Simulation summary

According to r²SCAN, interstitially incorporated Ir in amorphous La2Si2O7 (charge state +3, averaged over the lowest-energy site in each cell) (remark: this method missed its lab check; a learned potential made the glass) has a separation of the iridium atom from its closest neighbor of 1.94 Å.
According to HSE06, an interstitial H atom near the interface of a SiO2 layer on Si(111) (distance to interface 1 = 3.4 Å, in a-SiO2, CN(O) = 1 at q = +1, CN(Si) = 1 at q = -1) (remark: one site in one model; its rebonding leaves an atom further out short of a bond) has a total spin magnetic moment (q = -1) of 0.00 μ_B, a distance from the H atom to its nearest bonded neighbor, Si, in the -1 charge state of 1.464 Å and a q_IAO(H), charge state -1 of -0.19 e.
According to RPBE molecular dynamics, one impact of a neutral 50 eV Ar atom on clean W(110) (normal incidence, impact parameters 1.57 Å and 1.69 Å to two topmost W atoms, T = 0 K) (remark: not checked against measurements; one trajectory, not a mean) has an E_kin(reflected Ar) of 13.72 eV and a retained energy fraction of reflected Ar of 27.4 %.
At the GGA-PBEsol level, substitutional Rh on the Ir site at the 1/2⟨110⟩ 60° dislocation in cubic Ir (space group #225) (Burgers vector b = 1/2⟨110⟩, ξ = ⟨110⟩, glide on (111), linear defect density of 1 per 8.1 Å) shows a distance of the lowest-energy site from the dislocation core centre of 1.6 Å.
According to r²SCAN-D4/SMD//B3LYP-D4, the aqueous cleavage of the Ge-Ge bond of Ge(GeH3)3-GeH3 (a cluster model of germanium) by HF with H3O⁺ (3 further explicit waters, etchant at 1 mol/L, its parts already together, dissociative path) (remark: this method missed its lab check; ωB97M-V's barriers for Ge and SiGe are far above those from measured etch rates) has a Gibbs free energy barrier at 25 °C (largest rise from the reactants or any preceding minimum) of 163.6 kJ mol⁻¹ and a log10 of the Eyring rate constant per bond (s⁻¹) at 25 °C and 1 M preassociated etchant of -15.9.
At the r²SCAN level, interstitial copper diffusion in sinoite (Si2N2O) (path: the lowest for long-range travel along one line, charge 0) (remark: the supercell may bias an open shell's anisotropy; not checked against measurements) shows a dE_m/dε for in-plane biaxial strain, (001) plane (ε > 0 in tension) of -49 meV/% and a strain coefficient of the migration energy under uniaxial tension along [100] of -15 meV/%.
At the HSE06 level, substitutional N on an O site near the amorphous Al2O3/amorphous InGa3Zn2O8 interface (site with 2 Al and 1 Ga neighbors in amorphous Al2O3, 1.2 Å away from interface 1) (remark: one site in one model; this method missed its lab check; includes rebonding) shows an E − E_V of amorphous InGa3Zn2O8 for the vertical 0 → -1 transition of 3.30 eV, a reorganization energy in the final charge state, q = 0 → -1 of 1.31 eV, an E − E_V of amorphous InGa3Zn2O8 for the vertical -1 → 0 transition of 0.67 eV, a reorganization energy in the final charge state, q = -1 → 0 of 1.33 eV and a ΔQ between the relaxed geometries of charge states 0 and -1 of 5.2 amu^½ Å.
At the HISS level, amorphous InGaZnO4 with one O atom replaced by F (O site with Ga–O = 1.83 Å and Zn–O = 1.93, 1.96 Å before defect formation) (remark: a learned potential made the glass; not checked against measurements; one site in one model; one of its charges may have a lower form; the ion has left its site, so it's more like an interstitial near a neutral vacancy; includes a lasting rearrangement of the glass) shows a (+1/-1) thermodynamic transition level below the conduction band edge of -0.77 eV.
According to r²SCAN, an O atom (neighbours In at 2.02 Å (which has 5 O), In at 2.03 Å (6 O), Zn at 2.09 Å (5 O); 3.99 Å from the defect) at an O vacancy (charge +2; the missing O was bonded to 4 In; nearest metals In at 2.0 Å, In at 2.6 Å, In at 2.6 Å, In at 2.7 Å and In at 3.6 Å) in amorphous 4:1:1 indium-gallium-zinc oxide (remark: not checked against measurements; a learned potential made the glass; includes a lasting rearrangement of the glass; without the cell's charged background, about 0.2 eV higher per unit of positive charge; with the core hole its sign may differ) has a ΔE_B(O 1s, initial state) with respect to the pristine-film O average of -0.75 eV and a defect-induced initial-state shift in the O 1s binding energy of the same atom of -1.16 eV.
According to r²SCAN, an O atom (bonded to 2 Ga and 1 Zn; 2.79 Å from the defect) (the higher in coupling of 2 such) at an O vacancy with one H 3.9 Å away (charge -1; as H on metal; the missing O was bonded to 3 Ga; the metals nearest to the vacant site are Ga at 1.3 Å, Ga at 1.5 Å, Zn at 1.8 Å, Zn at 3.2 Å and Zn at 3.3 Å) in amorphous GaZnO_x (Ga/Zn = 1/1) (remark: such values missed their lab check; a learned potential made the glass; metals trap two of the electrons) has a ¹⁷O NMR quadrupolar coupling parameter C_Q of 5.23 MHz and a quadrupole asymmetry parameter η of 0.56.
At the r²SCAN+rVV10 level, the band of the Ru-C stretch of CH bonded to two C and Ru (mixed with the skeletal bend at CH bonded to two C and Ru; the higher in wavenumber of 2 such; one mode per cell) at the reacting site after the step Ru(chd)(CO)3 → Ru(chd)(CO)2* + CO (chd = 1,3-cyclohexadiene) on hydroxylated α-Al2O3(0001) surface with 15.3 bridging OH groups per nm² (supercell cross-section 1.4 nm²) (remark: the product may have lower forms; less sure, as it couples to atoms that were held) shows a share of the assigned vibration in the band of 28 %.
At the r²SCAN+rVV10//rev-vdW-DF2 level, SiCl4 adsorbed on Si-terminated IrSi(011) (axes b < a < c) precovered with 10.2 P per nm² (1.57 nm² cell) (remark: the same calculation in rev-vdW-DF2 missed its lab check on clean surfaces) shows an adsorption energy (negative values indicate binding) of -0.38 eV and a ΔΔE_ads vs. clean surface (positive = weaker binding) of 0.14 eV.